Calculated properties

## Mg2Pb4Se5I in P3m1, far pair
PET-OMat-S (machine-learned potential) results
remark: doubtful: the cells may differ in a second way, such as a distortion that only some of them made, so their differences needn't come from the stated change
interaction energy of the pair (negative for attraction): 0.659 eV

## AgKCsSb in Ama2
MS-B86bl results
remark: doubtful
hole mass (harmonic mean over directions): 2.025 m_e

## AlZrSc2Si in P4/mmm
PET-OMAD-S (machine-learned potential) results
bulk modulus: 68 GPa

## Y8CGe3Te4 in R-3m, neutral Te vacancy (site 2 of 2), 32-atom cell
DFT (LDA) results
calculated gap between filled and empty levels: 0.000 eV

## Hg5Mn2 in P4/mbm, (100) slab, 14.6 Å film
DFT (LDA) results
remark: doubtful: it includes the strain energy of another functional's geometry
surface energy: 1.62 J/m2

## Ti6Rh7Al16 in Fm-3m, neutral Mg interstitial, 29-atom cell
DFT-r2SCAN results
largest shift of a host atom: 0.472 Å

## Al3Rh2Ru in P4/mmm
OFR2 results
density of states within about 0.4 eV of the Fermi level: 0.303 states/eV per atom

## WUC2 in Pnma
SCAN+rVV10 results
density of states within about 0.4 eV of the Fermi level: 0.914 states/eV per atom

## Ni2Zr3Ge4 in C2/m, neutral Zr vacancy (8-fold site), 27-atom cell
rev-vdW-DF2 results
density of states within about 0.4 eV of the Fermi level: 0.526 states/eV per atom

## Al2LiNaSe4 in I-4
sX-LDA results
calculated band gap: 3.42 eV

## Pt3Hf2S7Se3, 2D sheet
DFT-HSE06 results
remark: doubtful
electron affinity: 4.47 eV

## IrYSi in Pnma
vdW-DF3-opt1 results
density of states within about 0.4 eV of the Fermi level: 0.450 states/eV per atom